Computed values

Q: What does DFT (r2SCAN) give for a (100) slab of monoclinic Mg5 O6 Zn1 in C2/m, #12 (12.7 Å film)?
A: The surface energy γ is 1.08 J m⁻².

Task: estimate the DFT-PBEsol result for orthorhombic Mg1 Sc3 in Imm2, #44.
Answer: formation energy from the elements 0.02 eV per atom

Q: What does DFT-PBEsol give for a Sc_Sr center in cubic H2 Sr1 in Fm-3m, #225 (1 in 16)?
A: The cell length a is 5.712 angstrom, the doped-site bond distance d_avg, averaged over the 8 nearest neighbours is 2.158 angstrom and the ΔV/V (per-atom volumes) is -4.140 %.

Task: estimate the DFT (LDA) result for monoclinic ordered Ga0.4Al0.6As0.4Sb0.4P0.2 in Cm, #8.
Answer: mean atomic volume 24.0 Å³/atom

Task: estimate the DFT-PBE result for orthorhombic N2 O1 Si2 in Imm2, #44.
Answer: relative permittivity ε_r (electronic contribution, averaged over directions) 3.342 and directionally averaged long-wavelength refractive index 1.828
In the lab, N2 O1 Si2 (sinoite, Cmc21) shows a refractive index of 1.855 (at 589 nm, greatest principal value).

Task: estimate the DFT (r2SCAN) result for a neutral Ga interstitial in InGaAl2N4 in Cm (32-atom cell, from the pure elements).
Answer: formation energy 7.58 eV

Task: estimate the DFT-PBE result for a (10-10) slab of rhombohedral C2 Cr1 Ti1 in R-3m, #166 (4.3 Å film) (remark: doubtful).
Answer: surface energy γ 3.24 J m⁻²

Task: estimate the DFT-PBE result for the (001) surface of IrCoGeSi in P21 (9.6 Å film).
Answer: work function Φ 4.72 eV

Task: estimate the DFT (r2SCAN) result for a (11-20) slab of trigonal Fe1 Mn1 Ni1 in P3m1, #156 (6.1 Å film) (remark: doubtful: it includes the strain energy of another functional's geometry).
Answer: surface energy γ 3.14 J m⁻²

Q: What does DFT-PBEsol give for Sc2AlN3 in Immm?
A: The computed minimum direct energy gap is 1.575 eV.

Task: estimate the PBE+D4 result for a sheet of rhombohedral I3 La1 in R-3, #148 (2 layers).
Answer: ionization potential 6.76 eV

Q: What does DFT (LDA) give for a (11-20) slab of PdCoO2 delafossite (7.0 Å film)?
A: The average nearest-neighbor distance is 1.862 angstrom, the film thickness (nucleus to nucleus) is 5.523 angstrom and the shortest nearest-neighbor distance is 1.808 angstrom.